DFT (PBEsol) run on Si3CGe2 (space group P3m1), at 8 GPa finished: cell length a = 3.530 Å, lattice constant c = 8.993 Å, crystal density = 4.132 g cm⁻³, ⟨d_NN⟩ = 2.109 Å, d_min(Ge–first shell) = 2.265 Å, longest center-to-vertex distance in the Ge coordination polyhedron = 2.332 Å
DFT (PBEsol) run on Mn2FeNbO6 (space group R3) (remark: not the ground state) finished: cell length a = 5.042 Å, lattice constant c = 14.10 Å, crystal density = 5.689 g cm⁻³, ⟨d_NN⟩ = 1.971 Å
PBE+U run on BaSrMn2O6 (space group P63/mmc) finished: cell length a = 5.627 Å, lattice constant c = 9.253 Å
DFT (LDA) run on Cd3ZnS4 (space group P-43m) finished: cell length a = 5.653 Å, crystal density = 4.879 g cm⁻³, ⟨d_NN⟩ = 2.383 Å, d_min(S–first shell) = 2.316 Å, longest center-to-vertex distance in the S coordination polyhedron = 2.495 Å
PBE+U run on BaYV2O6 (space group P-1) finished: cell length a = 5.561 Å, lattice parameter b = 5.614 Å, lattice constant c = 7.905 Å
DFT (PBEsol) run on Sr2HfTiO6 (space group I4/m) finished: cell length a = 5.599 Å, lattice constant c = 8.050 Å, crystal density = 6.549 g cm⁻³, ⟨d_NN⟩ = 2.095 Å
DFT (r2SCAN) run on KSrI3 (space group P4/mbm) finished: cell length a = 8.726 Å, lattice constant c = 6.423 Å, crystal density = 3.446 g cm⁻³, ⟨d_NN⟩ = 3.348 Å
DFT (PBEsol) run on HfMoN2 (space group P-6m2), -0.75% biaxial strain in the (0001) plane finished: cell length a = 2.955 Å, lattice constant c = 5.552 Å, crystal density = 11.96 g cm⁻³, ⟨d_NN⟩ = 2.174 Å, d_min(Hf–first shell) = 2.254 Å, longest center-to-vertex distance in the Hf coordination polyhedron = 2.254 Å